First-principles data

At the r2SCANh level, SrNb2O4 (Pbcm) shows a low-frequency dielectric constant of 12.2. At the HSE06 level, Sc6WO12 (R-3) shows a low-frequency dielectric constant of 30.0. At the r2SCAN+U level, UWO6 (P4) shows a low-frequency dielectric constant of 36.9. At the r2SCANh level, In4GeS4 (Pa-3) shows a low-frequency dielectric constant of 11.1. According to r2SCAN+U, MgWO4 (P-1) has a low-frequency dielectric constant of 14.3. As measured, MgWO4 (P2/c) has a static permittivity of 18 (298 K, eps11 component, 5-500 kHz). According to r2SCAN, Zn2Si5O12 (P2_12_12_1) has a low-frequency dielectric constant of 4.8. According to r2SCAN, with HSE06's ε∞, Gd5Sc3O12 (P1) has a low-frequency dielectric constant of 14.7. According to r2SCANh, Mg2Zn2Si3As6S (P1) has a low-frequency dielectric constant of 10.3.